At the HSE06 level, the (F<sub>O</sub>–V<sub>O</sub>) defect complex in tetragonal rutile stannic oxide (in its lowest form at each charge) (remark: the pair may not be bound; its two charges lie on unlike sites or axes; not checked against measurements) shows a (+3/+1) charge transition level above the VBM at -1.5% hydrostatic volume change of 1.966 eV, a (+3/+1) charge transition level above the VBM at +1.5% hydrostatic volume change of 1.958 eV, a Fermi level above E<sub>V</sub> at which the stable charge state changes between +3 and +1, with -2% biaxial strain in the (001) plane of 2.119 eV, a Fermi level above E<sub>V</sub> at which the stable charge state changes between +3 and +1, with +2% biaxial strain in the (001) plane of 1.811 eV, a (+3/+1) charge transition level above the VBM at -1% strain under uniaxial stress along [100], most favorable defect orientation of 1.983 eV and a (+3/+1) charge transition level above the VBM at +1% strain under uniaxial stress along [100], most favorable defect orientation of 1.949 eV.

According to HSE06, N on Ga's site in wurtzite GaN [P63mc] (in its lowest form at each charge) (remark: not checked against measurements) has a (+2/+1) charge transition level above the VBM at -1.5% hydrostatic volume change of 0.928 eV, a (+2/+1) charge transition level above the VBM at +1.5% hydrostatic volume change of 1.213 eV, a Fermi level above E<sub>V</sub> at which the stable charge state changes between +2 and +1, with -2% biaxial strain in the (001) plane of 0.242 eV, a (+2/+1) charge transition level above the VBM at -1% strain under uniaxial stress along [100], most favorable defect orientation of 0.997 eV and a (+2/+1) charge transition level above the VBM at +1% strain under uniaxial stress along [100], most favorable defect orientation of 1.249 eV.

According to HSE06, the (P<sub>Si</sub>–V<sub>C</sub>) defect complex in 4H-silicon carbide (in its lowest form at each charge) (remark: its two charges lie on unlike sites or axes; not checked against measurements) has a (0/-1) charge transition level above the VBM at -1.5% hydrostatic volume change of 2.495 eV, a (0/-1) charge transition level above the VBM at +1.5% hydrostatic volume change of 2.495 eV, a Fermi level above E<sub>V</sub> at which the stable charge state changes between 0 and -1, with -2% biaxial strain in the (001) plane of 2.659 eV, a (0/-1) charge transition level above the VBM at -1% strain under uniaxial stress along [100], most favorable defect orientation of 2.454 eV and a (0/-1) charge transition level above the VBM at +1% strain under uniaxial stress along [100], most favorable defect orientation of 2.339 eV.

At the HSE06 level, the point defect Au<sub>Hf</sub> in HZO [Pc, no. 7] (an ordered alloy, in its lowest form at each charge) (remark: the supercell may bias an open shell's anisotropy; not checked against measurements) shows a (+1/0) charge transition level above the VBM at -1.5% hydrostatic volume change of 1.302 eV, a (+1/0) charge transition level above the VBM at +1.5% hydrostatic volume change of 1.387 eV, a Fermi level above E<sub>V</sub> at which the stable charge state changes between +1 and 0, with -2% biaxial strain in the (001) plane of 1.194 eV, a Fermi level above E<sub>V</sub> at which the stable charge state changes between +1 and 0, with +2% biaxial strain in the (001) plane of 1.558 eV, a CTL (+1/0) referenced to the valence band edge at -1% strain, uniaxial loading along [100] of 1.272 eV and a CTL (+1/0) referenced to the valence band edge at +1% strain, uniaxial loading along [100] of 1.412 eV.

According to HSE06, the point defect Zr<sub>Al</sub> in sapphire (aluminum oxide) (in its lowest form at each charge) (remark: the supercell may bias an open shell's anisotropy; not checked against measurements) has a (0/-1) charge transition level above the VBM at -1.5% hydrostatic volume change of 7.445 eV, a (0/-1) charge transition level above the VBM at +1.5% hydrostatic volume change of 7.323 eV, a Fermi level above E<sub>V</sub> at which the stable charge state changes between 0 and -1, with -2% biaxial strain in the (001) plane of 7.452 eV, a Fermi level above E<sub>V</sub> at which the stable charge state changes between 0 and -1, with +2% biaxial strain in the (001) plane of 7.103 eV, a (0/-1) charge transition level above the VBM at -1% strain under uniaxial stress along [100], most favorable defect orientation of 7.403 eV and a (0/-1) charge transition level above the VBM at +1% strain under uniaxial stress along [100], most favorable defect orientation of 7.338 eV.

At the HSE06 level, the point defect Pt<sub>Si</sub> in zinc blende SiGe [F-43m, no. 216] (an ordered alloy, in its lowest form at each charge) (remark: the same atoms are lower as another defect; the spin is unsure; not checked against measurements) shows a (0/-1) charge transition level above the VBM at -1.5% hydrostatic volume change of 0.775 eV, a (0/-1) charge transition level above the VBM at +1.5% hydrostatic volume change of 0.765 eV, an E<sub>v</sub>-referenced 0/-1 charge-state transition energy at -2% biaxial strain in the (001) plane, most favourable orientation of 0.798 eV, an E<sub>v</sub>-referenced 0/-1 charge-state transition energy at +2% biaxial strain in the (001) plane, most favourable orientation of 0.509 eV, a (0/-1) charge transition level above the VBM at -1% strain under uniaxial stress along [110], most favorable defect orientation of 0.725 eV and a (0/-1) charge transition level above the VBM at +1% strain under uniaxial stress along [110], most favorable defect orientation of 0.699 eV.

At the HSE06 level, the point defect Pd<sub>Si</sub> in β-silicon nitride (in its lowest form at each charge) (remark: the spin is unsure; the supercell may bias an open shell's anisotropy; not checked against measurements) shows a (0/-1) charge transition level above the VBM at -1.5% hydrostatic volume change of 1.558 eV, a (0/-1) charge transition level above the VBM at +1.5% hydrostatic volume change of 1.363 eV, a Fermi level above E<sub>V</sub> at which the stable charge state changes between 0 and -1, with -2% biaxial strain in the (001) plane of 1.726 eV, a Fermi level above E<sub>V</sub> at which the stable charge state changes between 0 and -1, with +2% biaxial strain in the (001) plane of 1.274 eV, a (0/-1) charge transition level above the VBM at -1% strain under uniaxial stress along [100], most favorable defect orientation of 1.497 eV and a (0/-1) charge transition level above the VBM at +1% strain under uniaxial stress along [100], most favorable defect orientation of 1.469 eV.

According to HSE06, the (V<sub>O</sub>–V<sub>O</sub>) defect complex in rhombohedral LAO [R-3c, no. 167] (in its lowest form at each charge) (remark: rough, as the host's stress is far from linear; the supercell may bias an open shell's anisotropy; not checked against measurements) has a (+1/0) charge transition level above the VBM at -1.5% hydrostatic volume change of 3.925 eV, a (+1/0) charge transition level above the VBM at +1.5% hydrostatic volume change of 3.961 eV, a Fermi level above E<sub>V</sub> at which the stable charge state changes between +1 and 0, with +2% biaxial strain in the (001) plane of 3.912 eV, a (+1/0) charge transition level above the VBM at -1% strain under uniaxial stress along [100], most favorable defect orientation of 3.833 eV and a (+1/0) charge transition level above the VBM at +1% strain under uniaxial stress along [100], most favorable defect orientation of 3.902 eV.

According to HSE06, the point defect Nb<sub>i</sub> in silicon (in its lowest form at each charge) (remark: the spin is unsure) has a (+2/+1) charge transition level above the VBM at -1.5% hydrostatic volume change of 0.194 eV, a (+2/+1) charge transition level above the VBM at +1.5% hydrostatic volume change of 0.240 eV, an E<sub>v</sub>-referenced +2/+1 charge-state transition energy at -2% biaxial strain in the (001) plane, most favourable orientation of 0.065 eV, an E<sub>v</sub>-referenced +2/+1 charge-state transition energy at +2% biaxial strain in the (001) plane, most favourable orientation of 0.069 eV, a (+2/+1) charge transition level above the VBM at -1% strain under uniaxial stress along [110], most favorable defect orientation of 0.133 eV and a (+2/+1) charge transition level above the VBM at +1% strain under uniaxial stress along [110], most favorable defect orientation of 0.185 eV.

According to HSE06, the point defect Al<sub>In</sub> in c-indium(III) oxide (in its lowest form at each charge) (remark: the supercell may bias an open shell's anisotropy; its two charges lie on unlike sites or axes; not checked against measurements) has a (+1/0) charge transition level above the VBM at -1.5% hydrostatic volume change of 0.376 eV, a (+1/0) charge transition level above the VBM at +1.5% hydrostatic volume change of 0.434 eV, an E<sub>v</sub>-referenced +1/0 charge-state transition energy at -2% biaxial strain in the (001) plane, most favourable orientation of 0.397 eV, an E<sub>v</sub>-referenced +1/0 charge-state transition energy at +2% biaxial strain in the (001) plane, most favourable orientation of 0.443 eV, a (+1/0) charge transition level above the VBM at -1% strain under uniaxial stress along [110], most favorable defect orientation of 0.422 eV and a (+1/0) charge transition level above the VBM at +1% strain under uniaxial stress along [110], most favorable defect orientation of 0.416 eV.

According to HSE06, the (V<sub>O</sub>–V<sub>Zn</sub>) defect complex in IGZO [P2/m, no. 10] (with its cations ordered, in its lowest form at each charge) (remark: the supercell may bias an open shell's anisotropy; a charge isn't stable at this strain; not checked against measurements) has a (+1/0) charge transition level above the VBM at -1.5% hydrostatic volume change of 0.545 eV, a (+1/0) charge transition level above the VBM at +1.5% hydrostatic volume change of 0.588 eV, a Fermi level above E<sub>V</sub> at which the stable charge state changes between +1 and 0, with -2% biaxial strain in the (001) plane of 0.564 eV, a Fermi level above E<sub>V</sub> at which the stable charge state changes between +1 and 0, with +2% biaxial strain in the (001) plane of 0.550 eV, a CTL (+1/0) referenced to the valence band edge at -1% strain, uniaxial loading along [100] of 0.566 eV and a CTL (+1/0) referenced to the valence band edge at +1% strain, uniaxial loading along [100] of 0.567 eV.

According to HSE06, the point defect B<sub>i</sub> in diamond (carbon) (in its lowest form at each charge) (remark: a doubtful state) has a (+1/0) charge transition level above the VBM at -1.5% hydrostatic volume change of 1.243 eV, a (+1/0) charge transition level above the VBM at +1.5% hydrostatic volume change of 1.203 eV, an E<sub>v</sub>-referenced +1/0 charge-state transition energy at -2% biaxial strain in the (001) plane, most favourable orientation of 1.100 eV, an E<sub>v</sub>-referenced +1/0 charge-state transition energy at +2% biaxial strain in the (001) plane, most favourable orientation of 0.844 eV, a (+1/0) charge transition level above the VBM at -1% strain under uniaxial stress along [110], most favorable defect orientation of 1.210 eV and a (+1/0) charge transition level above the VBM at +1% strain under uniaxial stress along [110], most favorable defect orientation of 1.017 eV.